First-principles data

crystal & space group & case & functional & remark & highest phonon wavenumber at q = 0 (without LO–TO splitting) [cm-1] \\
\hline
MgPtAgIn & F-43m & - & SG4 & without LO-TO splitting & 243 \\
L10 NiFe & - & +0.5% biaxial strain parallel to (110) & SevenNet-l3i5 (machine-learned potential) & without LO-TO splitting & 232 \\
Ca4Ta2O9 & P6_3/m, No. 176 & - & MACE-MPA-0 (machine-learned potential) & without LO-TO splitting & 789 \\
TiAu2Cd & Fm-3m, No. 225 & - & DFT (r2SCAN) & without LO-TO splitting & 163 \\
MgCd5Se2Te4 & P3m1 & - & PET-OMat-S (machine-learned potential) & without LO-TO splitting & 259 \\
Y2ZrAs3 & I4/mmm, No. 139 & - & PET-OMAD-S (machine-learned potential) & without LO-TO splitting & 229 \\
CoNi2Ga & P4/mmm, No. 123 & - & DFT (r2SCAN) & without LO-TO splitting & 281 \\
Pt2CuAl2 & P3m1, No. 156 & - & PET-OMat-S (machine-learned potential) & without LO-TO splitting & 337 \\
Zn4SSe3 & P3m1, No. 156 & P = 1.5 GPa & DFT-PBEsol & without LO-TO splitting & 322 \\
LuPd2Ga2 & I4/mmm & - & SevenNet-l3i5 (machine-learned potential) & without LO-TO splitting & 246 \\
Ag2PdS2 & Cmc2_1, No. 36 & keeping the Na2PdS2 lattice & DFT-PBEsol & without LO-TO splitting & 319 \\
RbMgAuS2 & Cmme, No. 67 & - & PET-OMAD-S (machine-learned potential) & without LO-TO splitting & 369 \\
CdMg3S2Te2 & Pm, No. 6 & - & DFT (LDA) & without LO-TO splitting & 356 \\
Ti2CoAl & F-43m & - & SevenNet-0 (machine-learned potential) & without LO-TO splitting & 274 \\
MgBeHg2Te4 & I-42m, No. 121 & - & DFT (r2SCAN) & without LO-TO splitting & 400 \\
L12 TiAl3 & - & - & DFT-PBEsol & without LO-TO splitting & 353 \\
TaVWRu & P4mm, No. 99 & uniaxially strained by -1.5% along [110] & hybrid DFT (HSE06) & without LO-TO splitting & 324 \\
CuMgAs & P6_3mc, No. 186 & - & PET-MAD-S 1.6 (machine-learned potential) & without LO-TO splitting & 320 \\
In3GaSe2S2 & R3m & at 1.5 GPa & r2SCAN+D3(BJ) & without LO-TO splitting & 300 \\
Cs2Te5 & C2/m & - & PET-OMAD-S (machine-learned potential) & without LO-TO splitting & 139 \\
LiYNiSi & F-43m, No. 216 & - & DFT (r2SCAN) & without LO-TO splitting & 396 \\
Al6As5Sb & P3m1 & - & DFT-PBEsol & without LO-TO splitting & 381 \\
NaCa2PO & P4/mmm & - & DFT (LDA) & without LO-TO splitting & 515 \\
Pt4Mg3In5 & P-43m, No. 215 & - & hybrid DFT (HSE06) & without LO-TO splitting & 237 \\